| Compound | Symmetry | System | Theory | Remark | Result |
|---|---|---|---|---|---|
| gaseous SiF2Cl2 | - | name: dichlorodifluorosilane | PBE0-D3(BJ)//ωB97X-D3(BJ) | - | VIE 12.23 eV; adiabatic ionisation potential (AIP) 11.75 eV |
| reaction of adsorbed cyclo[C(O)CCHCH₂CCHCHCH₂] with adsorbed O to adsorbed cyclo[C(O)CCHCHCCHCHCH₂] and OH on Rh(211) | - | - | RPBE//rev-vdW-DF2 | - | ETS − EIS, with the reactants adsorbed separately as the initial state 1.40 eV |
| low-density amorphous structure of InGaZnO₄ at 5.53 grams per cubic centimetre | - | Zn atom (bonded to 5 O; 3.07 Å from the defect) at interstitial H (charge -1; as a hydroxyl; nearest metals Zn at 2.3 Å, Zn at 2.4 Å, Ga at 3.0 Å, In at 3.0 Å and Zn at 3.0 Å) | DFT-r2SCAN | not checked against measurements; a learned potential made the glass; metals trap two of the electrons, and in HSE06 such forms are almost never as stable as charge +1; includes a lasting rearrangement of the glass; without the cell's charged background, about 0.2 eV higher per unit of positive charge; with the core hole its sign may differ | initial-state Zn 1s binding energy relative to the average for zinc in the defect-free film -0.21 eV; Zn 1s BE shift (initial state only, same atom, defective minus pristine) -0.34 eV |
| amorphous SiO2 with 4.1 OH per nm² | - | etch step (*O)3Si(OH) + HCOOH(g) → (*O)2Si(OCHO)(OH) + *OH (HCOOH breaking the Si-O back bond), at the Si that starts bonded to O at 1.59, O at 1.62, O at 1.64 and O at 1.65 Å, whose 1.62 Å bond breaks, 1.45 nm² cell | HSE06-D3(BJ)//r2SCAN+rVV10 with a CCSD(T) cluster correction | r2SCAN+rVV10 missed its lab check on barriers; one patch of a glass that a learned potential made; one site of one small amorphous model; the saddle may be that of another motion; the surface is metastable, as it has a lower form | activation barrier relative to the adsorbed reactants 1.48 eV; energy of the transition state with respect to the infinitely separated reactants 0.58 eV; ΔE‡_rev 0.13 eV |
| adsorbed zinc cluster of 6 atoms on single-layer WSe₂ | - | unreacted with the surface | HSE06+D3(BJ)//r2SCAN+rVV10 | the same calculation in r2SCAN+rVV10 missed its lab check; a larger cell may hold a lower, longer shape | energy of the heaped or upright form less the flat-lying form 0.37 eV |
| Ti₃Rh₅ | Pbam, no. 55 | r2SCAN structure, axes c < a < b | HSE06 + Boltzmann transport with a constant mean free path | the same calculation in r2SCAN missed its lab check | Hall carrier density at 295 K from the absolute value of the average Hall coefficient 1.39 ×10²² cm⁻³; μH(295 K) per nm of mean free path 2.36 cm² V⁻¹ s⁻¹ |
| beta-trisilicon tetranitride | - | complex of a Ge-for-Si substitution and a vacant N site, on the N site with 3 Si neighbours at a mean 1.73 Å, net spin 0 μB at charge +1 and 1 μB at charge 0, in a metastable form at charge +1 | DFT-r2SCAN | such values missed their lab check | free-to-bound emission linewidth at 0 K (electron capture in charge state +1) 0.54 eV; free-to-bound emission linewidth at 0 K (hole capture in charge state 0) 0.54 eV |
| gas-phase ion-pair formation e⁻ + HfCp2F2 → HfCpF2⁺ + Cp⁻ + e⁻ | - | - | B2GP-PLYP-D3(BJ)//ωB97X-D3(BJ) | not checked against measurements | thermochemical threshold at 0 K 9.04 eV |
| initially unpassivated TiN(100) with oxygen adsorbed to an areal density of 22.4 atoms/nm² | - | 0.71 nm² cell | rev-vdW-DF2//r2SCAN+rVV10 | a rebuilt layer, which a real surface needn't reach; the slab may be too thin | E_vac − EF 5.17 eV; Δφ vs. the unmodified surface 1.98 eV |
| electron-impact ion-pair formation from gas-phase SO₂Br giving SOBr⁺ and O⁻ | - | - | r2SCAN-D4//ωB97X-D3(BJ) | not checked against measurements | thermochemical threshold at 0 K 11.86 eV |
| chlorine-passivated silicon (111) surface | - | reaction SiH3(g) + Cl* → SiH3Cl(g) (abstraction by a radical) at a surface Si atom, 1.15 nm² cell | r2SCAN+rVV10 | this method missed its lab check on barriers; a barrierless path may exist | energy barrier relative to the adsorbed reactants 0.13 eV; barrier height measured from the separated reactants -0.02 eV; transition-state energy relative to the adsorbed products 0.79 eV; overall activation energy (maximum energy increase from any state to any later state, including desorption) 0.30 eV |
| amorphous InGaO_x (In/Ga = 3/1) | - | O atom (bonded to 3 In at 1.98 to 2.07 Å), defect-free, quenched sample 2 | r2SCAN with semicore states | such values missed their lab check; a learned potential made the glass | NQCC C_Q for ¹⁷O 5.54 MHz |
| ordered Hf₀.₅Zr₀.₅O₂ | P1̄, no. 2 | Si-for-Zr substitution, an ordered alloy | DD-RSH-CAM | - | acceptor ionization energy (0/1-) 5.36 eV; (0/1-) level's depth below the conduction band minimum 1.15 eV; (1-/2-) level relative to the valence band maximum 5.67 eV; (1-/2-) level's depth below the conduction band minimum 0.84 eV |
| amorphous indium gallium zinc oxide with an atomic ratio of In:Ga:Zn = 1:4:1 | - | O atom (neighbours Ga at 1.83 Å (which has 4 O), Zn at 1.95 Å (4 O), Ga at 1.96 Å (3 O); 2.96 Å from the defect) at an O vacancy holding one H (charge -1; as H on metal; the missing O was bonded to 1 In and 2 Ga; nearest metals Ga at 1.5 Å, In at 1.6 Å, Ga at 2.3 Å, Ga at 3.3 Å and Zn at 3.6 Å) | DFT-r2SCAN | not checked against measurements; a learned potential made the glass; metals trap two of the electrons, and in HSE06 such forms are almost never as stable as charge +1; without the cell's charged background, about 0.2 eV higher per unit of positive charge; with the core hole its sign may differ | initial-state O 1s binding energy relative to the average for oxygen in the defect-free film 0.41 eV; O 1s BE shift (initial state only, same atom, defective minus pristine) -0.34 eV |
| CH₃ adsorbed on the (111) face of iridium with an existing adlayer of 1.9 EtCp/nm² | - | 1.61 nm² cell | rev-vdW-DF2 | this method missed its lab check on clean surfaces | adsorption energy ΔE_ads (exothermic negative) -2.12 eV |
| MoCp2 adsorbed on Mo(321) | - | - | rev-vdW-DF2 | - | total net Bader charge summed over the adsorbate atoms -1.61 e; ΔΦ (after minus before adsorption) at one adsorbate per 1.67 nm² -0.65 eV; maximum harmonic vibrational wavenumber of the adsorbate 3177 cm⁻¹ |
| gas-phase ion-pair dissociation e⁻ + RuS₃ → RuS₂⁺ (rearranged) + S⁻ + e⁻ | - | - | PBE0-D3(BJ)//ωB97X-D3(BJ) | not checked against measurements; the double hybrid and the other functionals disagree | thermochemical threshold at 0 K 9.45 eV |
| freestanding (011)-oriented ZrO₂ thin film 8 cation layers thick, cut from the ferroelectric orthorhombic Pca2_1 phase | - | polar axis c, with 1 × (Cl⁻ added on the positive face and H⁺ added on the negative face) per 38 Å² cell | PBEsol on r2SCAN+rVV10 geometries | not checked against measurements; sensitive to the arrangement of H | vacuum level (VL) offset of the +P face with respect to the −P face 2.45 eV |
| (001)-oriented monoclinic HfO₂ on amorphous SiO₂ | - | O atom (bonded to 4 Hf at 2.12 to 2.63 Å; 2.6 Å from the defect's centre; 2.6 Å into the monoclinic HfO2 from the interface) at an O vacancy (charge -1; spin moment 1 μB; 1.5 Å into the monoclinic HfO2 from the interface) in a stack | DFT-HSE06 | one small model of the interface | oxygen partial atomic charge (IAO scheme, ground state) -0.79 e |
| amorphous In-Ga-Zn oxide (In:Ga:Zn = 1:3:6) | - | Zn atom (bonded to 4 O; 2.89 Å from the defect) at interstitial H (charge -1; as a hydroxyl; nearest metals Zn at 2.4 Å, Zn at 2.7 Å, In at 2.7 Å, In at 2.7 Å and In at 2.8 Å) | LAK on r2SCAN geometries | such values missed their lab check; a learned potential made the glass; metals trap two of the electrons, and in HSE06 such forms are almost never as stable as charge +1; includes a lasting rearrangement of the glass | electric quadrupole interaction constant C_Q(⁶⁷Zn) 34.1 MHz |
| Ca vacancy on the Ca-terminated C15-Al₂Ca(311) surface | - | ideal cut, lowest-energy termination | DFT-r2SCAN | not checked against measurements; its lowest form is Al vacancy plus Al on Ca's site; a lower path may exist; this ideal face wouldn't be stable in equilibrium | Vineyard pre-exponential factor of the jump rate along [01̄1] 5.2 THz; magnitude of the imaginary frequency at the saddle point, along [01̄1] 1.3 THz |
| gas-phase reaction Ti(NMe2)3(O2CH) → TiH(NMe2)3 + CO2 | - | - | r2SCAN-D4//PBE0-D3(BJ) | not checked against measurements | single-step barrier height in enthalpy at 298 K 167.3 kJ mol⁻¹ |
| alpha-quartz GeO2 | P3121 | Hf on Ge's site, with the pure elements as reservoirs | rev-vdW-DF2 with HSE06 band edges | not checked against measurements | defect formation energy E^f for a mid-gap Fermi level -4.68 eV; q minimizing the formation energy E_f(q) at EF = Eg/2 above the VBM 0.00 e |
| amorphous indium gallium zinc oxide with an atomic ratio of In:Ga:Zn = 3:1:2 | - | O atom (bonded to 4 In; 3.44 Å from the defect) at interstitial H (charge +1; as a hydroxyl; nearest metals Ga at 2.7 Å, In at 2.8 Å, In at 2.8 Å, In at 2.8 Å and Zn at 2.9 Å) | DFT-r2SCAN | such values missed their lab check; a learned potential made the glass; includes a lasting rearrangement of the glass | NQCC C_Q for ¹⁷O 2.60 MHz; EFG asymmetry parameter η 0.36 |
| isolated neutral H–Ag diatomic system | - | lowest electronic state found, classical scattering by the repulsive part of the potential, by centre-of-mass energy | scalar-relativistic Hartree-Fock | not checked against measurements | momentum transfer cross-section σmt at a collision energy of 100 eV 1.03 Å²; momentum transfer cross-section σmt at a collision energy of 300 eV 0.513 Å²; momentum transfer cross-section σmt at a collision energy of 1000 eV 0.188 Å²; momentum transfer cross-section σmt at a collision energy of 3000 eV 0.0601 Å² |
| Si₀.₅Ge₀.₅(100)-(2×1):Cl surface (one Cl on each dimer atom) with 0.8 O per nm² then adsorbed | - | reaction O(g) → O(surface), 1.23 nm² cell | r2SCAN+rVV10 | this method missed its lab check on metals; a rebuilt layer, which a real surface needn't reach; one random arrangement of the alloy | mean energy of reaction for building up this coverage from zero -6.54 eV |
| reaction TaI₄(g) + e⁻ → TaI₃(g) + I⁻(g) | - | - | PBE0-D3(BJ)//ωB97X-D3(BJ) | not checked against measurements; a ground state's spin is unsure | thermochemical threshold at 0 K 0.21 eV |
| I_Ta defect 4.2 Å beneath the Si-terminated (101̄2) surface of TaSi₂ | - | - | rev-vdW-DF2 | metastable, as a structure with a displaced host atom lies lower | height of I relative to the top atomic plane of the clean surface -3.78 Å; I displacement from the ideal lattice site 0.75 Å; I–Si NN distance 2.56 Å; I–Ta NN distance 2.75 Å; net Bader charge of I -0.38 e; maximum displacement of the host atoms 0.78 Å |
| gaseous MnO2 | - | name: manganese dioxide | binary-encounter-Bethe (BEB) theory on Hartree-Fock orbitals with an ωB97M-V threshold | not checked against measurements; its ionization threshold is unsure; Hartree-Fock's electronic state may differ from DFT's | total ionisation cross section σ_ion for 12 eV electrons 0.0534 Å²; total ionisation cross section σ_ion for 15 eV electrons 0.346 Å²; total ionisation cross section σ_ion for 20 eV electrons 1.23 Å²; total ionisation cross section σ_ion for 30 eV electrons 2.80 Å²; total ionisation cross section σ_ion for 50 eV electrons 4.41 Å²; total ionisation cross section σ_ion for 70 eV electrons 5.05 Å² |
| aqueous [Sn(C2O4)(OH)2]²⁻ | - | distorted seesaw, singlet, ligand bound by 2 carboxyl O; ligand, in any protonation state: oxalate | B3LYP-D4/C-PCM with no outer waters | - | internuclear distance between the most positively charged H and the O bonded to it 0.970 Å; zero-point vibrational energy 128.7 kJ mol⁻¹; coordination number of Sn 4 |
| initially bare AlN(10-10), after adsorbing 2.2 HF per nm² | - | 0.93 nm² cell | r2SCAN+rVV10 | from a provisional projection | mean ICOHP per H–N bond, added H with 1 N neighbours -8.62 eV; mean ICOBI per H–N bond, added H with 1 N neighbours 0.84 |
| ZrO₂ (polar orthorhombic Pca2₁) doped with Nd on 6.25% of the cation sublattice and charge-balanced by vacancies on 1.56% of O sites | - | (111) film at 0% biaxial strain, one quasi-random Zr30Nd2O63 cell | DFT-r2SCAN | not checked against measurements; 4f levels left out | calculated band-gap energy (counting any defect levels) 3.80 eV |